According to rev-vdW-DF2, AlH(CH3)2Cl* → Al(CH3)2Cl* + H* on Al/Ru-terminated RuAl(110) (remark: the saddle is mainly another motion than the bond's breaking; further bonds break past the saddle) has a d(Al–H) at the transition state for the bond being cleaved of 2.26 angstrom, a ν‡ (magnitude of the imaginary frequency, fixed slab) of 13 1/cm, a Bader charge on the adsorbate in the transition state (net) of -0.45 e and a zero-point vibrational energy correction to the forward reaction barrier of -0.01 eV.
According to rev-vdW-DF2, the elementary step AlH(CH3)2I* → Al(CH3)2I* + H* on the Al/Cu-terminated η2-CuAl(001) surface, with cell axes ordered b < c < a (remark: the barrier may be too low, as DFT didn't follow the whole path) has a d(Al–H) at the transition state for the bond being cleaved of 2.81 angstrom, a ν‡ (magnitude of the imaginary frequency, fixed slab) of 252 1/cm, a Bader charge on the adsorbate in the transition state (net) of -0.70 e and a zero-point vibrational energy correction to the forward reaction barrier of -0.06 eV.
At the rev-vdW-DF2 level, AlH(CH3)2_ads → Al(CH3)2_ads + H_ads on aluminum-terminated NiAl(100) shows a d(Al–H) at the transition state for the bond being cleaved of 3.35 angstrom, a ν‡ (magnitude of the imaginary frequency, fixed slab) of 370 1/cm and a zero-point vibrational energy correction to the forward reaction barrier of -0.07 eV.